First-principles data

PBE+D3 run on rhombohedral AuInSe2 (R3m), two-dimensional crystal, 2 layers thick finished: calculated band gap = 0.0 eV
r2SCAN run on (111) cubic Zr3Al surface (Pm-3m), film thickness 10.0 Å finished: calculated band gap = 0.0 eV; vs experimental value: bulk Zr3Al (Pm-3m): band gap 0 eV (a metal, no gap)